Compound; Space group; System; Method; Remark; Result
Ba3CdO4; R-3c; (0001) surface; r²SCAN; may be polar; surface energy σ 0.6 J m⁻²
Zr2BC; Cmcm, #63; -; r²SCAN; -; "shear modulus 143 GPa; Young's modulus of elasticity 346 GPa"
Zn2Sn2Sb3As; C2, #5; -; r2SCAN+rVV10; -; "crystal density 5.70 g/cm3; ΔE vs. competing phases 11 meV/atom; cohesive energy of the solid 2.83 eV per atom"
AgZn2AlTe4; I-42m; -; r²SCAN; -; formation energy from the elements -0.5 eV per atom